Relaxed structures from a DFT study of the reaction O-WF5* + H2Se → O-WF4(SeH)* + HF (co-reactant's ligand exchange; following O-H* + WF6 → O-WF5* + HF; the grafted W is bonded to one O of the surface) on α-cristobalite SiO2(101) with 4.9 single silanols per nm²

They can include metastable forms, forms that only their symmetry keeps from distorting, and reference structures, such as a clean host or a free molecule. Many lattices were held, and may come from another functional. Learned potentials proposed many of the starting structures, and made any amorphous part.

A slab (5 F, 17 H, 64 O, 1 Se, 32 Si and 1 W atoms), relaxed in r2SCAN+rVV10 with the first 40 atoms held:
120
Lattice="12.8567 0 0 -2.0524 12.6918 0 0 0 25" pbc="T T F"
H 7.08 2.814 6
H 3.353 5.987 6
H -0.375 9.16 6
H 8.755 12.333 6
H 1.73 0.184 6.474
H 10.859 3.357 6.474
H 7.132 6.53 6.474
H 3.405 9.703 6.474
O 5.86 1.102 7.332
O 2.133 4.275 7.332
O 11.262 7.448 7.332
O 7.535 10.621 7.332
Si 6.589 2.542 7.355
Si 2.862 5.715 7.355
Si -0.866 8.888 7.355
Si 8.264 12.061 7.355
Si 2.254 0.294 7.843
O 9.266 0.518 7.774
Si 11.383 3.467 7.843
O 5.539 3.691 7.774
Si 7.656 6.64 7.843
O 1.812 6.864 7.774
Si 3.929 9.813 7.843
O 10.942 10.037 7.774
O 0 2.816 7.898
O 9.129 5.989 7.898
O 5.402 9.162 7.898
O 1.675 12.335 7.898
Si 5.232 0.017 8.345
O 2.383 1.84 8.29
Si 1.505 3.19 8.345
O 11.512 5.013 8.29
Si 10.634 6.363 8.345
O 7.785 8.186 8.29
Si 6.907 9.536 8.345
O 4.058 11.358 8.29
O 7.806 2.577 8.414
O 4.078 5.75 8.414
O 0.351 8.923 8.414
O 9.48 12.096 8.414
Si 9.11 1.722 8.846
Si 10.772 11.235 8.85
O 10.41 2.678 8.864
Si 5.379 4.892 8.851
O 6.679 5.85 8.864
Si 1.651 8.065 8.856
O 2.953 9.023 8.867
O -0.772 12.183 8.869
O 5.242 0.62 9.844
O 1.553 3.818 9.831
O 10.686 7.025 9.811
O 6.9 10.181 9.829
O 8.942 1.149 10.346
O 5.203 4.298 10.341
O 10.488 10.655 10.327
O 1.478 7.488 10.357
O 0.188 2.091 11.245
O 9.241 5.325 11.173
Si 10.02 6.742 11.246
Si 4.611 0.397 11.31
Si 0.921 3.535 11.287
O 5.488 8.527 11.292
Si 6.291 9.932 11.299
O 1.79 11.668 11.365
O -0.131 4.714 11.629
O 8.985 7.927 11.594
O 3.611 1.61 11.663
O 5.287 11.137 11.702
Si 11.062 10.788 11.833
Si 9.488 1.382 11.854
Si 5.724 4.514 11.861
Si 1.953 7.667 11.897
O -0.33 10.113 11.862
O 10.941 0.729 12.073
O 7.199 3.897 12.074
O 3.433 7.066 12.136
O 9.614 2.945 12.228
O 5.839 6.085 12.213
Si 8.739 4.299 12.33
O 2.045 9.225 12.323
O -1.619 12.339 12.254
O 5.802 0.435 12.412
Si 12.495 1.048 12.366
O 2.075 3.577 12.421
O 11.184 6.737 12.368
Si 4.98 7.439 12.386
O 7.483 9.943 12.387
Si 1.136 10.566 12.361
Si -0.366 5.863 12.749
O 8.429 0.635 12.819
Si 3.417 2.754 12.803
O 4.692 3.746 12.836
O 0.916 6.847 12.832
Si 8.771 9.039 12.754
O 10.067 10.004 12.84
Si 5.113 12.344 12.753
O -0.163 1.712 13.837
O 8.943 5.016 13.779
O 5.181 8.041 13.889
O 0.985 11.119 13.87
H 9.826 4.932 14.168
O -0.743 5.182 14.179
H 6.097 8.146 14.192
O 8.391 8.304 14.155
H 0.696 1.583 14.259
O 3.126 2.098 14.256
H 8.724 7.408 14.293
H 1.603 11.745 14.282
O 4.951 11.757 14.281
H -0.306 4.356 14.415
H 3.84 1.654 14.732
H 3.995 9.082 15.215
H 2.027 9.883 15.26
F 6.37 1.38 15.41
F 2.644 12.495 15.392
W 4.502 12.293 15.993
Se 3.147 9.768 16.216
F 8.123 0.428 16.538
F 5.557 10.878 16.657
F 3.724 12.524 17.657

A slab (5 F, 17 H, 64 O, 1 Se, 32 Si and 1 W atoms), relaxed in r2SCAN+rVV10 with the first 40 atoms held:
120
Lattice="12.8567 0 0 -2.0524 12.6918 0 0 0 25" pbc="T T F"
H 7.08 2.814 6
H 3.353 5.987 6
H -0.375 9.16 6
H 8.755 12.333 6
H 1.73 0.184 6.474
H 10.859 3.357 6.474
H 7.132 6.53 6.474
H 3.405 9.703 6.474
O 5.86 1.102 7.332
O 2.133 4.275 7.332
O 11.262 7.448 7.332
O 7.535 10.621 7.332
Si 6.589 2.542 7.355
Si 2.862 5.715 7.355
Si -0.866 8.888 7.355
Si 8.264 12.061 7.355
Si 2.254 0.294 7.843
O 9.266 0.518 7.774
Si 11.383 3.467 7.843
O 5.539 3.691 7.774
Si 7.656 6.64 7.843
O 1.812 6.864 7.774
Si 3.929 9.813 7.843
O 10.942 10.037 7.774
O 0 2.816 7.898
O 9.129 5.989 7.898
O 5.402 9.162 7.898
O 1.675 12.335 7.898
Si 5.232 0.017 8.345
O 2.383 1.84 8.29
Si 1.505 3.19 8.345
O 11.512 5.013 8.29
Si 10.634 6.363 8.345
O 7.785 8.186 8.29
Si 6.907 9.536 8.345
O 4.058 11.358 8.29
O 7.806 2.577 8.414
O 4.078 5.75 8.414
O 0.351 8.923 8.414
O 9.48 12.096 8.414
Si 1.648 8.062 8.849
Si 9.111 1.722 8.851
O 10.41 2.68 8.864
Si 5.378 4.89 8.853
O 6.677 5.85 8.863
O 2.95 9.023 8.869
Si 10.779 11.238 8.852
O -0.77 12.189 8.867
O 1.53 3.878 9.795
O 10.688 7.024 9.811
O 6.896 10.169 9.837
O 5.212 0.618 9.851
O 5.205 4.278 10.338
O 1.441 7.46 10.333
O 10.565 10.67 10.347
O 8.962 1.151 10.355
O 0.214 2.135 11.222
Si 0.896 3.604 11.244
O 9.208 5.37 11.193
Si 10.01 6.775 11.247
Si 4.622 0.443 11.343
O 5.466 8.553 11.328
Si 6.291 9.944 11.317
O 1.786 11.717 11.447
O -0.19 4.748 11.591
O 9.004 7.991 11.57
O 3.617 1.648 11.713
O 5.305 11.168 11.715
Si 9.505 1.407 11.864
Si 5.721 4.516 11.859
Si 1.952 7.616 11.858
Si 11.092 10.848 11.868
O 3.426 6.993 12.043
O -0.297 10.183 12.016
O 10.971 0.786 12.105
O 7.193 3.894 12.092
O 9.615 2.977 12.211
O 5.859 6.095 12.16
O 2.088 3.725 12.32
Si 8.728 4.321 12.338
O 2.083 9.182 12.254
O -1.592 12.403 12.268
O 5.844 0.487 12.406
Si 12.527 1.119 12.373
O 11.166 6.773 12.379
Si 4.952 7.413 12.363
O 7.479 9.951 12.411
Si 1.226 10.537 12.39
Si -0.393 5.877 12.739
O 8.46 0.654 12.841
Si 3.362 2.847 12.791
O 0.907 6.843 12.821
Si 8.794 9.073 12.761
O 10.064 10.075 12.845
Si 5.133 12.372 12.775
O 4.68 3.784 12.853
O -0.096 1.819 13.821
O 8.938 5.018 13.796
O 5.043 7.938 13.893
O 1.377 11.029 13.956
H 0.823 1.853 14.14
O 2.884 2.283 14.226
H 9.827 4.941 14.173
O -0.762 5.176 14.159
H 5.905 8.21 14.236
O 8.494 8.318 14.161
H 8.78 7.402 14.258
O 4.933 11.762 14.286
H -0.348 4.33 14.37
H 1.757 10.38 14.58
H 1.878 12.28 14.638
H 3.446 1.632 14.695
F 4.293 0.327 15.154
F 6.3 9.854 15.403
H 3.941 8.698 15.563
F 6.653 12.659 15.926
W 5.354 11.317 16.037
Se 3.375 9.784 16.387
F 4.234 12.475 16.917
F 6.18 10.916 17.649

A slab (5 F, 17 H, 64 O, 1 Se, 32 Si and 1 W atoms), relaxed in r2SCAN+rVV10 with the first 40 atoms held:
120
Lattice="12.8567 0 0 -2.0524 12.6918 0 0 0 25" pbc="T T F"
H 7.08 2.814 6
H 3.353 5.987 6
H -0.375 9.16 6
H 8.755 12.333 6
H 1.73 0.184 6.474
H 10.859 3.357 6.474
H 7.132 6.53 6.474
H 3.405 9.703 6.474
O 5.86 1.102 7.332
O 2.133 4.275 7.332
O 11.262 7.448 7.332
O 7.535 10.621 7.332
Si 6.589 2.542 7.355
Si 2.862 5.715 7.355
Si -0.866 8.888 7.355
Si 8.264 12.061 7.355
Si 2.254 0.294 7.843
O 9.266 0.518 7.774
Si 11.383 3.467 7.843
O 5.539 3.691 7.774
Si 7.656 6.64 7.843
O 1.812 6.864 7.774
Si 3.929 9.813 7.843
O 10.942 10.037 7.774
O 0 2.816 7.898
O 9.129 5.989 7.898
O 5.402 9.162 7.898
O 1.675 12.335 7.898
Si 5.232 0.017 8.345
O 2.383 1.84 8.29
Si 1.505 3.19 8.345
O 11.512 5.013 8.29
Si 10.634 6.363 8.345
O 7.785 8.186 8.29
Si 6.907 9.536 8.345
O 4.058 11.358 8.29
O 7.806 2.577 8.414
O 4.078 5.75 8.414
O 0.351 8.923 8.414
O 9.48 12.096 8.414
Si 10.775 11.237 8.848
Si 9.109 1.722 8.85
O 10.41 2.677 8.865
Si 5.378 4.892 8.855
O 6.68 5.848 8.865
Si 1.649 8.065 8.855
O 2.955 9.019 8.867
O -0.773 12.187 8.869
O 5.26 0.642 9.834
O 1.541 3.831 9.825
O 10.675 7.014 9.818
O 6.917 10.159 9.837
O 10.516 10.655 10.329
O 8.943 1.155 10.356
O 5.191 4.309 10.351
O 1.439 7.499 10.354
O 0.147 2.119 11.235
O 9.221 5.328 11.198
Si 4.605 0.386 11.284
Si 0.894 3.556 11.273
Si 10.003 6.745 11.253
O 5.497 8.5 11.302
Si 6.292 9.905 11.301
O 1.794 11.651 11.265
O 3.587 1.586 11.631
O -0.149 4.74 11.618
O 8.976 7.939 11.597
O 5.284 11.125 11.657
Si 11.069 10.82 11.839
Si 9.459 1.382 11.876
Si 5.684 4.509 11.883
Si 1.934 7.68 11.887
O -0.322 10.158 11.939
O 10.918 0.75 12.122
O 7.165 3.903 12.102
O 3.405 7.053 12.074
O -1.634 12.375 12.247
O 9.567 2.943 12.265
O 5.79 6.07 12.273
O 2.036 9.233 12.321
Si 1.18 10.607 12.346
O 5.784 0.417 12.4
Si 12.477 1.081 12.373
O 2.057 3.591 12.398
Si 8.704 4.306 12.353
O 11.163 6.751 12.382
Si 4.936 7.437 12.403
O 7.467 9.93 12.412
Si -0.382 5.878 12.748
Si 5.088 12.309 12.727
O 8.398 0.609 12.827
Si 3.371 2.722 12.772
O 4.654 3.703 12.837
O 0.894 6.871 12.836
Si 8.777 9.047 12.765
O 10.059 10.038 12.836
O -0.142 1.748 13.837
O 8.909 5.028 13.802
O 1.259 11.378 13.767
O 5.031 8.067 13.889
H 0.765 1.705 14.177
O 3.014 2.035 14.2
H 9.796 4.958 14.182
O -0.744 5.19 14.177
O 8.511 8.325 14.192
O 4.896 11.638 14.216
H 8.712 7.383 14.263
H 5.892 8.2 14.301
H -0.32 4.353 14.399
H 3.521 1.265 14.486
H 0.911 10.876 14.529
H -1.437 9.107 14.782
H 0.424 8.156 14.94
F 3.165 9.993 15.464
Se -0.337 9.111 15.756
F 3.074 12.593 15.827
W 4.394 11.285 15.949
F 5.677 9.97 16.138
F 5.589 12.532 16.606
F 3.851 11.023 17.701

A slab (5 F, 17 H, 64 O, 1 Se, 32 Si and 1 W atoms), relaxed in r2SCAN+rVV10 with the first 40 atoms held:
120
Lattice="12.8567 0 0 -2.0524 12.6918 0 0 0 25" pbc="T T F"
H 7.08 2.814 6
H 3.353 5.987 6
H -0.375 9.16 6
H 8.755 12.333 6
H 1.73 0.184 6.474
H 10.859 3.357 6.474
H 7.132 6.53 6.474
H 3.405 9.703 6.474
O 5.86 1.102 7.332
O 2.133 4.275 7.332
O 11.262 7.448 7.332
O 7.535 10.621 7.332
Si 6.589 2.542 7.355
Si 2.862 5.715 7.355
Si -0.866 8.888 7.355
Si 8.264 12.061 7.355
Si 2.254 0.294 7.843
O 9.266 0.518 7.774
Si 11.383 3.467 7.843
O 5.539 3.691 7.774
Si 7.656 6.64 7.843
O 1.812 6.864 7.774
Si 3.929 9.813 7.843
O 10.942 10.037 7.774
O 0 2.816 7.898
O 9.129 5.989 7.898
O 5.402 9.162 7.898
O 1.675 12.335 7.898
Si 5.232 0.017 8.345
O 2.383 1.84 8.29
Si 1.505 3.19 8.345
O 11.512 5.013 8.29
Si 10.634 6.363 8.345
O 7.785 8.186 8.29
Si 6.907 9.536 8.345
O 4.058 11.358 8.29
O 7.806 2.577 8.414
O 4.078 5.75 8.414
O 0.351 8.923 8.414
O 9.48 12.096 8.414
Si 9.108 1.721 8.849
Si 1.651 8.067 8.848
Si 10.775 11.236 8.848
O 10.41 2.675 8.867
Si 5.378 4.892 8.854
O 6.681 5.848 8.866
O 2.955 9.021 8.867
O -0.773 12.187 8.869
O 5.268 0.643 9.833
O 1.503 3.821 9.836
O 10.687 7.015 9.815
O 6.934 10.166 9.834
O 8.926 1.147 10.349
O 1.454 7.495 10.344
O 10.53 10.635 10.326
O 5.191 4.312 10.351
O 9.296 5.285 11.201
Si 4.627 0.378 11.287
O 0.201 2.094 11.313
Si 0.919 3.542 11.317
Si 10.048 6.718 11.259
O 5.568 8.463 11.285
Si 6.333 9.883 11.302
O 1.808 11.647 11.259
O 8.991 7.885 11.615
O 3.618 1.574 11.656
O -0.137 4.701 11.723
O 5.303 11.075 11.681
Si 11.098 10.785 11.832
Si 9.482 1.336 11.86
Si 5.724 4.489 11.872
Si 1.99 7.679 11.859
O -0.288 10.123 11.925
O 10.937 0.681 12.041
O 7.21 3.876 12.037
O 3.459 7.044 12.026
O -1.608 12.333 12.249
O 9.6 2.891 12.273
Si 8.745 4.259 12.333
O 5.84 6.045 12.285
O 2.092 9.231 12.301
Si 1.21 10.588 12.329
O 5.817 0.389 12.394
Si 12.478 1.026 12.395
O 2.126 3.606 12.39
O 11.222 6.753 12.37
Si 4.987 7.414 12.385
O 7.516 9.912 12.405
Si 5.113 12.276 12.731
O 8.433 0.562 12.825
Si 3.417 2.721 12.789
O 4.721 3.679 12.844
Si -0.321 5.899 12.793
O 0.962 6.886 12.827
Si 8.811 9.01 12.767
O 10.109 9.979 12.834
O 8.916 4.977 13.791
O 1.284 11.348 13.759
O 12.574 1.613 13.896
O 5.054 8.056 13.868
O 3.065 2.061 14.227
H 9.749 4.796 14.245
H 8.693 7.34 14.243
O 8.536 8.292 14.198
O 4.906 11.625 14.23
H 0.591 1.805 14.258
O -0.581 5.258 14.262
H 5.908 8.185 14.296
H 3.563 1.291 14.524
H -1.159 8.844 14.496
H 0.988 10.852 14.537
H 0.822 8.238 14.796
H -0.451 5.845 15.017
F 3.172 9.982 15.484
Se -0.248 8.772 15.649
F 3.077 12.576 15.839
W 4.406 11.277 15.961
F 5.685 9.957 16.15
F 5.595 12.529 16.612
F 3.872 11.017 17.718

A slab (5 F, 17 H, 64 O, 1 Se, 32 Si and 1 W atoms), relaxed in r2SCAN+rVV10 with the first 40 atoms held:
120
Lattice="12.8567 0 0 -2.0524 12.6918 0 0 0 25" pbc="T T F"
H 7.08 2.814 6
H 3.353 5.987 6
H -0.375 9.16 6
H 8.755 12.333 6
H 1.73 0.184 6.474
H 10.859 3.357 6.474
H 7.132 6.53 6.474
H 3.405 9.703 6.474
O 5.86 1.102 7.332
O 2.133 4.275 7.332
O 11.262 7.448 7.332
O 7.535 10.621 7.332
Si 6.589 2.542 7.355
Si 2.862 5.715 7.355
Si -0.866 8.888 7.355
Si 8.264 12.061 7.355
Si 2.254 0.294 7.843
O 9.266 0.518 7.774
Si 11.383 3.467 7.843
O 5.539 3.691 7.774
Si 7.656 6.64 7.843
O 1.812 6.864 7.774
Si 3.929 9.813 7.843
O 10.942 10.037 7.774
O 0 2.816 7.898
O 9.129 5.989 7.898
O 5.402 9.162 7.898
O 1.675 12.335 7.898
Si 5.232 0.017 8.345
O 2.383 1.84 8.29
Si 1.505 3.19 8.345
O 11.512 5.013 8.29
Si 10.634 6.363 8.345
O 7.785 8.186 8.29
Si 6.907 9.536 8.345
O 4.058 11.358 8.29
O 7.806 2.577 8.414
O 4.078 5.75 8.414
O 0.351 8.923 8.414
O 9.48 12.096 8.414
Si 9.109 1.722 8.847
Si 10.775 11.237 8.848
O 10.41 2.677 8.865
Si 5.379 4.892 8.855
O 6.68 5.849 8.865
Si 1.65 8.065 8.855
O 2.954 9.021 8.867
O -0.773 12.188 8.869
O 5.256 0.634 9.84
O 1.542 3.828 9.826
O 10.67 7.019 9.816
O 6.913 10.168 9.833
O 8.94 1.15 10.348
O 10.522 10.655 10.331
O 5.2 4.308 10.352
O 1.449 7.489 10.351
O 0.174 2.104 11.245
O 9.229 5.324 11.194
Si 4.601 0.38 11.291
Si 0.904 3.55 11.277
Si 10.009 6.743 11.255
O 5.509 8.496 11.294
Si 6.299 9.905 11.299
O 1.769 11.656 11.271
O 3.595 1.588 11.649
O -0.149 4.724 11.626
O 8.976 7.927 11.618
O 5.284 11.114 11.676
Si 11.077 10.805 11.841
Si 9.469 1.378 11.863
Si 5.703 4.507 11.882
Si 1.948 7.658 11.884
O -0.311 10.151 11.935
O 10.927 0.738 12.089
O 7.182 3.895 12.1
O 3.424 7.04 12.071
O 9.589 2.939 12.247
Si 8.722 4.298 12.348
O 5.813 6.069 12.268
O 2.058 9.216 12.308
Si 1.193 10.579 12.341
O -1.629 12.358 12.265
O 5.781 0.398 12.41
Si 12.48 1.066 12.37
O 2.07 3.597 12.398
O 11.175 6.746 12.375
Si 4.954 7.432 12.397
O 7.481 9.941 12.398
Si 5.1 12.314 12.727
O 8.396 0.625 12.814
Si 3.384 2.734 12.78
O 4.674 3.706 12.839
Si -0.374 5.872 12.751
O 0.91 6.851 12.83
Si 8.777 9.05 12.771
O 10.076 10.016 12.836
O -0.166 1.726 13.844
O 8.933 5.006 13.802
O 1.276 11.3 13.792
O 5.06 8.069 13.881
H 0.735 1.686 14.199
O 3.021 2.069 14.217
H 9.829 4.946 14.166
O -0.752 5.186 14.178
O 8.45 8.346 14.198
O 4.923 11.671 14.239
H 8.733 7.431 14.318
H 5.934 8.188 14.273
H -0.325 4.353 14.406
H 1.549 10.761 14.543
H 3.58 1.366 14.568
H 9.858 11.564 14.901
F 3.143 10.122 15.522
Se 8.74 12.155 15.645
F 5.187 0.006 15.839
W 4.442 11.377 15.981
H 8.304 10.818 16.07
F 5.666 10.011 16.18
F 5.661 12.61 16.605
F 3.907 11.156 17.741

A slab (5 F, 17 H, 64 O, 1 Se, 32 Si and 1 W atoms), relaxed in r2SCAN+rVV10 with the first 40 atoms held:
120
Lattice="12.8567 0 0 -2.0524 12.6918 0 0 0 25" pbc="T T F"
H 7.08 2.814 6
H 3.353 5.987 6
H -0.375 9.16 6
H 8.755 12.333 6
H 1.73 0.184 6.474
H 10.859 3.357 6.474
H 7.132 6.53 6.474
H 3.405 9.703 6.474
O 5.86 1.102 7.332
O 2.133 4.275 7.332
O 11.262 7.448 7.332
O 7.535 10.621 7.332
Si 6.589 2.542 7.355
Si 2.862 5.715 7.355
Si -0.866 8.888 7.355
Si 8.264 12.061 7.355
Si 2.254 0.294 7.843
O 9.266 0.518 7.774
Si 11.383 3.467 7.843
O 5.539 3.691 7.774
Si 7.656 6.64 7.843
O 1.812 6.864 7.774
Si 3.929 9.813 7.843
O 10.942 10.037 7.774
O 0 2.816 7.898
O 9.129 5.989 7.898
O 5.402 9.162 7.898
O 1.675 12.335 7.898
Si 5.232 0.017 8.345
O 2.383 1.84 8.29
Si 1.505 3.19 8.345
O 11.512 5.013 8.29
Si 10.634 6.363 8.345
O 7.785 8.186 8.29
Si 6.907 9.536 8.345
O 4.058 11.358 8.29
O 7.806 2.577 8.414
O 4.078 5.75 8.414
O 0.351 8.923 8.414
O 9.48 12.096 8.414
Si 9.108 1.721 8.846
Si 10.776 11.236 8.848
O 10.409 2.676 8.866
Si 5.38 4.892 8.853
O 6.679 5.851 8.865
Si 1.652 8.067 8.852
O 2.955 9.024 8.867
O -0.774 12.188 8.868
O 5.264 0.646 9.832
O 1.519 3.82 9.835
O 10.671 7.015 9.817
O 6.911 10.174 9.831
O 8.927 1.133 10.34
O 5.205 4.305 10.349
O 10.533 10.637 10.325
O 1.473 7.492 10.35
O 9.227 5.336 11.215
Si 4.602 0.402 11.279
O 0.144 2.149 11.308
Si 0.895 3.583 11.306
Si 10.012 6.752 11.26
O 5.515 8.506 11.3
Si 6.302 9.916 11.299
O 1.757 11.687 11.257
O 3.606 1.617 11.632
O 8.988 7.95 11.608
O -0.119 4.786 11.666
O 5.278 11.118 11.676
Si 9.476 1.361 11.847
Si 11.09 10.814 11.834
Si 5.722 4.511 11.872
Si 1.974 7.694 11.877
O -0.299 10.151 11.943
O 10.922 0.696 12.064
O 7.194 3.886 12.094
O 3.439 7.055 12.103
O 9.603 2.923 12.214
O 5.835 6.074 12.249
O -1.603 12.375 12.207
Si 8.738 4.281 12.35
O 2.101 9.258 12.272
Si 1.204 10.601 12.328
O 5.784 0.418 12.397
Si 12.467 1.054 12.385
O 2.086 3.614 12.407
O 11.171 6.759 12.382
Si 4.98 7.436 12.402
O 7.486 9.962 12.395
Si 5.096 12.325 12.717
O 8.408 0.617 12.817
Si 3.401 2.752 12.77
O 4.686 3.732 12.84
Si -0.353 5.937 12.791
O 0.926 6.932 12.841
Si 8.787 9.072 12.762
O 10.079 10.045 12.835
O 8.949 4.944 13.82
O 1.302 11.319 13.779
O -0.255 1.625 13.892
O 5.108 8.05 13.895
O 3.083 2.078 14.217
H 9.826 4.839 14.215
O -0.684 5.321 14.248
O 8.432 8.372 14.184
O 4.905 11.698 14.238
H 0.634 1.705 14.259
H 5.992 8.138 14.273
H 8.837 7.52 14.382
H 3.664 1.381 14.548
H 1.573 10.789 14.536
H 2.817 5.727 14.679
H 0.072 5.116 14.83
F 5.163 0.268 15.645
H 2.654 3.841 15.57
F 3.089 10.359 15.704
Se 2.259 5.21 15.935
W 4.402 11.653 15.999
F 7.69 0.251 16.443
F 5.585 10.309 16.416
F 3.827 11.725 17.759

A slab (5 F, 15 H, 64 O, 32 Si and 1 W atoms), relaxed in r2SCAN+rVV10 with the first 40 atoms held:
117
Lattice="12.8567 0 0 -2.0524 12.6918 0 0 0 25" pbc="T T F"
H 7.08 2.814 6
H 3.353 5.987 6
H -0.375 9.16 6
H 8.755 12.333 6
H 1.73 0.184 6.474
H 10.859 3.357 6.474
H 7.132 6.53 6.474
H 3.405 9.703 6.474
O 5.86 1.102 7.332
O 2.133 4.275 7.332
O 11.262 7.448 7.332
O 7.535 10.621 7.332
Si 6.589 2.542 7.355
Si 2.862 5.715 7.355
Si -0.866 8.888 7.355
Si 8.264 12.061 7.355
Si 2.254 0.294 7.843
O 9.266 0.518 7.774
Si 11.383 3.467 7.843
O 5.539 3.691 7.774
Si 7.656 6.64 7.843
O 1.812 6.864 7.774
Si 3.929 9.813 7.843
O 10.942 10.037 7.774
O 0 2.816 7.898
O 9.129 5.989 7.898
O 5.402 9.162 7.898
O 1.675 12.335 7.898
Si 5.232 0.017 8.345
O 2.383 1.84 8.29
Si 1.505 3.19 8.345
O 11.512 5.013 8.29
Si 10.634 6.363 8.345
O 7.785 8.186 8.29
Si 6.907 9.536 8.345
O 4.058 11.358 8.29
O 7.806 2.577 8.414
O 4.078 5.75 8.414
O 0.351 8.923 8.414
O 9.48 12.096 8.414
Si 9.11 1.722 8.847
O 10.41 2.678 8.867
Si 5.379 4.892 8.855
O 6.68 5.849 8.865
Si 1.65 8.065 8.855
O 2.954 9.021 8.867
Si 10.776 11.237 8.85
O -0.773 12.188 8.868
O 5.248 0.633 9.839
O 1.541 3.831 9.824
O 10.668 7.017 9.817
O 6.915 10.169 9.832
O 8.942 1.147 10.349
O 10.527 10.66 10.336
O 5.199 4.31 10.351
O 1.448 7.491 10.351
O 0.142 2.125 11.236
O 9.209 5.344 11.206
Si 4.587 0.394 11.29
Si 0.888 3.563 11.27
Si 9.998 6.757 11.256
O 5.491 8.508 11.29
Si 6.284 9.915 11.292
O 1.749 11.674 11.286
O 3.589 1.61 11.641
O -0.156 4.748 11.609
O 8.979 7.957 11.604
O 5.269 11.131 11.648
Si 9.461 1.383 11.865
Si 5.692 4.519 11.883
Si 1.939 7.668 11.886
Si 11.066 10.827 11.853
O -0.326 10.166 11.971
O 10.917 0.748 12.119
O 7.168 3.904 12.114
O 3.414 7.051 12.086
O 9.572 2.946 12.238
O 5.806 6.082 12.259
O 2.048 9.228 12.302
O -1.63 12.384 12.253
O 5.772 0.416 12.405
Si 12.475 1.087 12.374
O 2.048 3.604 12.398
Si 8.709 4.307 12.355
O 11.161 6.757 12.381
Si 4.946 7.444 12.398
O 7.457 9.956 12.401
Si 1.184 10.591 12.357
Si -0.384 5.883 12.745
Si 5.085 12.32 12.711
O 8.392 0.619 12.817
Si 3.37 2.75 12.777
O 4.654 3.729 12.84
O 0.897 6.866 12.832
Si 8.763 9.07 12.765
O 10.044 10.057 12.842
O -0.154 1.761 13.837
O 8.931 4.999 13.814
O 1.295 11.299 13.811
O 5.066 8.08 13.881
H 0.744 1.698 14.195
O 3.013 2.078 14.212
H 9.836 4.955 14.159
O -0.756 5.179 14.165
O 8.422 8.353 14.18
O 4.909 11.656 14.213
H 8.729 7.448 14.314
H 5.945 8.193 14.265
H -0.336 4.337 14.375
H 3.586 1.389 14.568
H 1.574 10.757 14.557
F 3.142 10.216 15.647
F 5.251 0.112 15.811
W 4.486 11.464 15.986
F 5.673 10.077 16.22
F 7.809 0.015 16.468
F 4.022 11.374 17.776

A slab (4 F, 16 H, 64 O, 1 Se, 32 Si and 1 W atoms), relaxed in r2SCAN+rVV10 with the first 40 atoms held:
118
Lattice="12.8567 0 0 -2.0524 12.6918 0 0 0 25" pbc="T T F"
H 7.08 2.814 6
H 3.353 5.987 6
H -0.375 9.16 6
H 8.755 12.333 6
H 1.73 0.184 6.474
H 10.859 3.357 6.474
H 7.132 6.53 6.474
H 3.405 9.703 6.474
O 5.86 1.102 7.332
O 2.133 4.275 7.332
O 11.262 7.448 7.332
O 7.535 10.621 7.332
Si 6.589 2.542 7.355
Si 2.862 5.715 7.355
Si -0.866 8.888 7.355
Si 8.264 12.061 7.355
Si 2.254 0.294 7.843
O 9.266 0.518 7.774
Si 11.383 3.467 7.843
O 5.539 3.691 7.774
Si 7.656 6.64 7.843
O 1.812 6.864 7.774
Si 3.929 9.813 7.843
O 10.942 10.037 7.774
O 0 2.816 7.898
O 9.129 5.989 7.898
O 5.402 9.162 7.898
O 1.675 12.335 7.898
Si 5.232 0.017 8.345
O 2.383 1.84 8.29
Si 1.505 3.19 8.345
O 11.512 5.013 8.29
Si 10.634 6.363 8.345
O 7.785 8.186 8.29
Si 6.907 9.536 8.345
O 4.058 11.358 8.29
O 7.806 2.577 8.414
O 4.078 5.75 8.414
O 0.351 8.923 8.414
O 9.48 12.096 8.414
Si 9.11 1.723 8.846
O 10.41 2.678 8.867
Si 5.379 4.892 8.856
O 6.68 5.849 8.864
Si 1.649 8.065 8.855
O 2.954 9.019 8.867
Si 10.776 11.236 8.85
O -0.774 12.189 8.868
O 5.246 0.64 9.835
O 1.542 3.829 9.825
O 10.67 7.017 9.816
O 6.914 10.167 9.834
O 8.944 1.148 10.349
O 10.529 10.656 10.335
O 5.205 4.311 10.354
O 1.44 7.493 10.351
O 0.149 2.121 11.241
O 9.218 5.338 11.204
Si 4.588 0.39 11.287
Si 0.897 3.559 11.275
Si 10.004 6.755 11.255
O 5.505 8.501 11.3
Si 6.295 9.908 11.299
O 1.77 11.659 11.277
O 3.585 1.597 11.647
O -0.151 4.741 11.616
O 8.98 7.95 11.603
O 5.279 11.123 11.662
Si 11.079 10.817 11.849
Si 9.474 1.385 11.86
Si 5.696 4.515 11.887
Si 1.942 7.665 11.883
O -0.311 10.161 11.956
O 10.925 0.745 12.12
O 7.176 3.904 12.117
O 3.416 7.039 12.057
O 9.578 2.944 12.246
O -1.622 12.376 12.248
O 5.806 6.077 12.275
O 2.06 9.221 12.308
O 5.788 0.426 12.386
Si 12.486 1.078 12.375
O 2.056 3.596 12.402
Si 8.716 4.309 12.356
O 11.167 6.755 12.378
Si 4.94 7.437 12.399
O 7.473 9.955 12.403
Si 1.196 10.587 12.359
Si -0.379 5.883 12.747
Si 5.091 12.325 12.705
O 8.41 0.616 12.821
Si 3.375 2.738 12.786
O 4.663 3.715 12.839
O 0.904 6.862 12.833
Si 8.776 9.062 12.767
O 10.06 10.046 12.84
O -0.152 1.742 13.844
O 8.942 5 13.815
O 1.285 11.314 13.797
O 5.018 8.076 13.882
H 9.852 4.973 14.15
H 0.745 1.68 14.206
O 3.025 2.076 14.224
O -0.761 5.184 14.168
O 8.446 8.344 14.183
O 4.908 11.686 14.222
H 8.731 7.431 14.304
H 5.878 8.207 14.297
H -0.323 4.355 14.393
H 3.625 1.42 14.603
H 1.617 10.85 14.576
H 8.874 0.633 15.171
F 5.152 0.323 15.553
F 2.877 10.548 15.908
W 4.389 11.706 15.974
F 5.311 10.146 16.344
Se 8.281 0.588 16.516
F 4.045 12.02 17.77
